When a Zn atom (with a share of the trapped electrons; neighbours O at 1.95, 2.05 and 2.06 Å; nearest metal Ga at 2.46 Å; 4.11 Å from the defect) at interstitial H (charge -1; as a hydroxyl; nearest metals Ga at 2.4 Å, Ga at 2.5 Å, Zn at 2.8 Å, Ga at 2.9 Å and Ga at 3.0 Å) in amorphous GaZnO_x (Ga/Zn = 5/1) is calculated with DFT (r2SCAN) (remark: such values missed their lab check; a learned potential made the glass; metals trap two of the electrons; includes a lasting rearrangement of the glass; the sign means little, as η is near 1), the ⁶⁷Zn C_Q is -18.7 MHz and the EFG asymmetry parameter η is 0.98.
When an O atom (bonded to 4 Zn; 3.51 Å from the defect) at interstitial H (charge -1; as a hydroxyl; nearest metals Ga at 2.2 Å, Ga at 2.5 Å, Zn at 2.6 Å, Zn at 2.6 Å and Zn at 2.9 Å) in amorphous GaZnO_x (Ga/Zn = 1/5) is calculated with HSE06 on r2SCAN geometries (remark: such values missed their lab check; a learned potential made the glass; it may ionize in a larger cell; metals trap two of the electrons, and in HSE06 such forms are almost never as stable as charge +1), the ¹⁷O quadrupolar coupling constant C_Q is -3.03 MHz.
When a Si atom (bonded to 3 O at 1.63 to 1.64 Å and 1 Si at 2.32 Å; bonded to the added O; 0.3 Å into the Si from the interface) at a regular Si-Si bond with added O (charge 0; 1.5 Å into the Si from the interface) in a stack of SiO₂/Si(001) (model 3) is calculated with hybrid DFT (HSE06) (remark: one small model of the interface), the ground-state IAO charge of Si is 1.44 e.
When BAs (F-43m) with Cd on 6.25% of the B sites (2.3×10²¹ cm⁻³) (periodic array of neutral dopants, at the undoped r2SCAN lattice, no spin-orbit coupling) is calculated with LAK on r2SCAN geometries (remark: not checked against measurements; its carriers are neither clearly free nor bound), the CBM energy of the doped crystal relative to the pristine CBM, after alignment at the host cores is 0.157 eV, the Bloch character retained by the conduction band edge is 90 % and the atom-projected weight of Cd at the conduction band edge E_C is 4.3 %.
We ran optB88-vdW on rev-vdW-DF2 geometries on an ordered monolayer of the silanetriol C10H7F17O3Si (O-H* + R-Si(OH)3 → O-Si(OH)2R* + H2O, R = 1H,1H,2H,2H-perfluorodecyl) on hydroxylated wurtzite ZnO(0001), with 5.6 bridging OH per nm² (remark: not checked against measurements; the polar slab has an unscreened field; the silanes aren't cross-linked; a small difference, which magnifies errors; at one density or more, protons moved, so the layer isn't quite the equation's product; at one density or more, includes a rearrangement of the surface) and found that its energy change per molecule added on taking the packing density from 2.22 to 2.77 per nm² (negative if energy is released) is -5.0 eV and its energy change per molecule added on taking the packing density from 2.77 to 3.70 per nm² (negative if energy is released) is -1.0 eV.
We ran r2SCAN+rVV10 on EtOH adsorbed on fluorinated anatase TiO2(001), with 4.7 terminal F per nm² (coverage 0.78 per nm², intact) (remark: the real surface's reconstruction is left out) and found that its shortest adsorbate–surface O–Ti distance is 2.05 Å, its shortest O-H···F hydrogen bond length, from adsorbate H to acceptor F is 1.92 Å, its largest C-O bond length change, adsorbed minus free molecule is 0.034 Å and its largest O-H bond length change, adsorbed minus free molecule is 0.019 Å.
We ran HSE06 ΔSCF on r2SCAN+rVV10 geometries on a Cl atom (in Cl3Ge; bonded to Ge; one of 3 alike) of reacted GeCl4 (split into Cl3Ge (on O) and Cl (on Hf)) on a-HfO₂ with OH coverage of 6.7 nm⁻² (at a coverage of 0.84/nm²) (remark: its lab check passed, but had no case like this; one small patch, and a learned potential made the glass; other products may be lower) and found that its Cl 2p3/2 core ionization energy (relative to the vacuum level of the surface with no adsorbate, calibrated using one experimental peak) is 204.74 eV.
When gaseous TeOF3 (name: trifluorooxotellurium) is calculated with G0W0@ωB97X-D3(BJ)//ωB97X-D3(BJ) (remark: not checked against measurements), the ionisation energy of occupied level 1, counted from the highest, degenerate levels grouped is 12.8 eV, the ionisation energy of occupied level 2, counted from the highest, degenerate levels grouped is 13.5 eV, the ionisation energy of occupied level 3, counted from the highest, degenerate levels grouped is 14.2 eV, the ionisation energy of occupied level 4, counted from the highest, degenerate levels grouped is 14.3 eV, the ionisation energy of occupied level 5, counted from the highest, degenerate levels grouped is 14.7 eV and the ionisation energy of occupied level 6, counted from the highest, degenerate levels grouped is 14.9 eV.
We ran hybrid DFT (HSE06) on a defect pair of an O monovacancy and an Y-on-Zr substitution in ZrHfO₄ (Pc, #7) (polar orthorhombic phase, Hf and Zr in alternate (001) planes, charge 0, spin 1/2, on the O site with 1 Hf and 2 Zr at a mean 2.11 Å, about C1 symmetry, nucleus: O with 2 Zr at 2.06 to 2.28 Å and 2 Hf at 2.13 to 2.25 Å, 5.48 Å from the atom with the most spin) and found that its p-orbital spin population in the atom's PAW sphere is 0.007 electrons.
When an excess Zr atom in non-crystalline Si₃N₄ (in charge state +2, E_F = (E_VBM + E_CBM)/2, averaged over the most favourable site per cell) is calculated with DFT (r2SCAN) (remark: not checked against measurements; a learned potential made the glass; the guest binds to a flaw of the glass in some cells), the solution energy with respect to elemental bulk Zr is 0.31 eV and the solution energy relative to an isolated Zr atom is -5.36 eV.
When a defect pair of an O-on-As substitution and a Mg-on-Ga substitution in cubic GaAs (charge 0, atom: Mg with 1 O at 2.00 Å and 3 As at 2.60 to 2.64 Å, part of the defect) is calculated with DFT (r2SCAN), the ground-state partial charge on magnesium from Bader analysis is 1.59 e.
When the mean spectrum of 64 random O atoms in low-density amorphous InGaZnO₄ (5.24 g/cm³) (free of defects, 1 eV spectral broadening, measured ZnO peak used as the energy calibration standard) is calculated with LAK with a full core hole on r2SCAN geometries (remark: not checked against measurements; a learned potential made the glass), the σ_abs at the only O K-edge peak is 0.92 Mb.
We ran DFT (r2SCAN) on S diffusion along the (202̄1)[12̄10] symmetric tilt grain boundary in hcp Ru (remark: this method missed its lab check) and found that its [12̄10] diffusion activation energy, migration plus any defect formation is 2.19 eV, its [101̄4̄] diffusion activation energy, migration plus any defect formation is 4.12 eV, its change in diffusion activation energy from bulk to boundary (direction of lowest activation energy) is -0.80 eV and its segregation-corrected activation energy difference, Q_gb + E_seg − Q_bulk (easiest direction) is -2.39 eV.
When the reaction Ir(C2H4)2(acac)* → Ir(C2H4)(acac)* + C2H4* on Ir(211) precovered with 2.2 B per nm² (1.82 nm² cell, acac: acetylacetonate) is calculated with rev-vdW-DF2 (remark: this method missed its lab check on clean surfaces' barriers; DFT didn't follow the whole path), the apparent activation energy relative to the gas-phase reactant is -2.90 eV.
When an In atom (bonded to 5 O; 3.64 Å from the defect) at an O vacancy holding two H (charge +2; as one H on metal and a hydroxyl; the missing O was bonded to 3 In and 1 Zn; nearest metals Zn at 1.7 Å, In at 2.0 Å, In at 2.6 Å, In at 3.0 Å and In at 3.6 Å) in amorphous InZnO_x (In/Zn = 1/3) is calculated with DFT (r2SCAN) (remark: such values missed their lab check, which had only other elements; a learned potential made the glass), the QCC C_Q for In-115 is 262 MHz and the EFG asymmetry parameter η is 0.47.
We ran DFT-PBEsol on Mg substituting for Al at the Σ5 (310)[001] symmetric tilt grain boundary in θ-CuAl2 (1.1 at/nm² of solute) (remark: not checked against measurements; may include another fault beside the boundary) and found that its E_seg (best site, relative to the matching site in bulk CuAl₂, negative if bound) is -0.38 eV.
We ran DFT (r2SCAN) on a Ga atom (bonded to 4 O; to 5 O without the defect; 2.80 Å from the defect) at interstitial H (charge -1; as a hydroxyl; nearest metals Ga at 2.4 Å, Zn at 2.7 Å, Ga at 2.8 Å, Ga at 3.0 Å and Ga at 3.0 Å) in amorphous GaZnO_x (Ga/Zn = 2/1) (remark: such values missed their lab check; a learned potential made the glass; metals trap two of the electrons) and found that its C_Q(⁷¹Ga) is -18.0 MHz and its EFG asymmetry parameter η is 0.84.
When an O atom (bonded to 3 In and 1 Zn; 3.47 Å from the defect) at two interstitial H from a split H2 (charge 0; as one H on metal and a hydroxyl; the metals nearest to either H are In at 1.8 Å, Zn at 2.3 Å, Zn at 2.4 Å, In at 2.8 Å and In at 2.8 Å) in amorphous InZnO_x (In/Zn = 5/1) is calculated with DFT (r2SCAN) (remark: such values missed their lab check; a learned potential made the glass; the sign means little, as η is near 1), the ¹⁷O quadrupolar coupling constant C_Q is -1.32 MHz and the EFG asymmetry parameter η is 1.
When an O atom (neighbours Zn at 1.94 Å (which has 4 O), In at 2.13 Å (5 O), In at 2.24 Å (5 O), In at 2.24 Å (6 O)) in amorphous In-Zn oxide (In:Zn = 1:1) (defect-free, quenched sample 6, 1 eV broadening, energy scale calibrated to ZnO's measured peak) is calculated with r2SCAN with a full core hole (remark: not checked against measurements; a learned potential made the glass), the oxygen K-edge photoabsorption cross section at peak 1 of 3 is 1.07 Mb, the O K-edge XANES peak height (absolute cross section, 2nd of 3 peaks) is 0.69 Mb and the O K-edge XANES intensity at the top of peak 3 of 3 (as a cross section) is 0.36 Mb.
When the aqueous oxidation of the Ge-Ge bond of Ge(OH)F2-GeH3 (a cluster model of germanium) by HO2⁻ (3 further explicit waters, etchant at 1 mol/L, multistep oxidation) is calculated with LC-ωPBE-D3(BJ)/SMD//B3LYP-D4 (remark: this method missed its lab check; B3LYP-D4 and ωB97M-V disagree, so the saddle may be misplaced; ωB97M-V's barriers for Ge and SiGe are far above those from measured etch rates), the effective activation Gibbs energy at 25 °C (maximum rise above the lowest preceding minimum, reactants and off-path minima included) is 130.1 kJ/mol and the log10 of the Eyring rate constant per bond (s⁻¹) at 25 °C and 1 M etchant is -10.0.
We ran PBE0-D3(BJ)/SMD//B3LYP-D4 on the aqueous oxidation of the Ge-Si bond of Ge(OH)3-SiH3 (a cluster model of SiGe) by ClO⁻ (3 further explicit waters, etchant at 1 mol/L, multistep oxidation) (remark: this method missed its lab check; only the oxidant's O transfer was searched, and its Cl transfer may be much faster; ωB97M-V's barriers for Ge and SiGe are far above those from measured etch rates) and found that its Δ‡G at 25 °C (greatest increase from the reactants or any preceding local minimum) is 33.5 kJ/mol and its log10 of the Eyring rate constant per bond (s⁻¹) at 25 °C and 1 M etchant is 6.9.
When an excess Mg atom in non-crystalline La₂O₃ (charge: +2, configurational average over supercells) is calculated with PBEsol on r2SCAN geometries (remark: not checked against measurements; a learned potential made the glass; may be too low, as a lower state was found; a lower path may be missing), the E_m (10 Å, from lowest-energy site) is 3.12 eV.
We ran HSE06 ΔSCF on an O atom (bonded to 1 O at 1.44 Å, 1 Ga at 1.92 Å and 1 In at 2.34 Å; 3.2 Å from the defect's centre; 2.3 Å into the amorphous InGaZnO4 from the interface) at a Ga vacancy with added H (charge 0; 1.3 Å into the amorphous InGaZnO4 from the interface) in a stack of a-SiO₂-coated a-InGaZnO₄ (model structure 2) (remark: atoms' shifts narrowly missed their lab check; one small model of the interface; includes a wider rearrangement of the stack; atoms move off their sites) and found that its O 1s CLS vs. the same atom with the defect absent is 1.09 eV.
We ran RPBE on a dangling bond on a Ga atom back-bonded to two As and one O, near the interface between Al₂O₃ and GaAs(001) terminated by Ga (0.8 Å into the GaAs from interface 1, the upper cation-terminated (001) face of GaAs against Al2O3, total charge 0, reaction: among the atoms of Ga-H + H′2, a step that breaks Al-H and H-H and forms Ga-H and H-H) (remark: one path at one site in one model; not checked against measurements) and found that its final-state energy relative to the isolated neutral passivated site and gas-phase H₂ is 1.04 eV.